Calculated properties

formula & symmetry & theory & result \\
\hline
Mg$_2$Pt$_2$Al & C2/c & r²SCAN & imaginary part of the interband dielectric function at 3 eV 9.8; imaginary part of the interband dielectric function at 5 eV 5.5 \\
HfRhAu & P4/nmm & r²SCAN & imaginary part of the interband dielectric function at 3 eV 18; imaginary part of the interband dielectric function at 5 eV 12 \\
NiCuP & F$\bar{4}$3m & r²SCAN & imaginary part of the interband dielectric function at 3 eV 8.8; imaginary part of the interband dielectric function at 5 eV 6.1 \\
BaLa$_2$Mg$_3$ & P4/mmm & r²SCAN & imaginary part of the interband dielectric function at 3 eV 8.4; imaginary part of the interband dielectric function at 5 eV 4.1 \\
PtAu$_5$Zn$_8$ & I$\bar{4}$ & r²SCAN & imaginary part of the interband dielectric function at 0.5 eV 162; imaginary part of the interband dielectric function at 0.75 eV 113; imaginary part of the interband dielectric function at 1 eV 62; imaginary part of the interband dielectric function at 1.25 eV 42; imaginary part of the interband dielectric function at 1.5 eV 30; imaginary part of the interband dielectric function at 2 eV 16 \\
TbZn$_{12}$ & I4/mmm & r²SCAN & imaginary part of the interband dielectric function at 3 eV 20; imaginary part of the interband dielectric function at 5 eV 4.7 \\
Sr$_3$Pd$_2$Ag$_4$ & C2/m & r²SCAN & imaginary part of the interband dielectric function at 0.5 eV 8.4; imaginary part of the interband dielectric function at 0.75 eV 4.2; imaginary part of the interband dielectric function at 1 eV 7.5; imaginary part of the interband dielectric function at 1.25 eV 15; imaginary part of the interband dielectric function at 1.5 eV 13; imaginary part of the interband dielectric function at 2 eV 14 \\
La$_2$ZrIrP$_2$O$_2$ & P$\bar{4}$m2 & r²SCAN & imaginary part of the interband dielectric function at 0.5 eV 2.3; imaginary part of the interband dielectric function at 0.75 eV 3.6; imaginary part of the interband dielectric function at 1 eV 16; imaginary part of the interband dielectric function at 1.25 eV 7.5; imaginary part of the interband dielectric function at 1.5 eV 2.8; imaginary part of the interband dielectric function at 2 eV 4.2 \\